Simulation summary

| Compound | Symmetry | Case | Method | Remark | Isotropic ⁵⁵Mn hyperfine coupling a [MHz] | Axial ⁵⁵Mn hyperfine coupling b (A∥ = a + 2b) [MHz] |
|---|---|---|---|---|---|---|
| InGaZnO4 | P2/m | Mn atom occupying a Ga lattice site, Ga and Zn ordered in rows, charge +1, spin 3/2, about Cs symmetry, nucleus: Mn with 5 O at 1.78 to 2.02 Å, part of the defect and with the most spin | DD-PBE0 on HSE06 geometries | transition-metal guests' couplings missed their lab check; the orbital term is left out, and may be large | -118 | -9.66 |
| diamond cubic Si | Fd-3m | substitutional Mn dopant, charge +1, spin 1, about Td symmetry, nucleus: Mn with 4 Si at 2.48 to 2.49 Å, part of the defect and with the most spin | PBEsol on HSE06 geometries | transition-metal guests' couplings missed their lab check; may be spin-contaminated; the orbital term is left out, and may be large | -44.3 | 0.00 |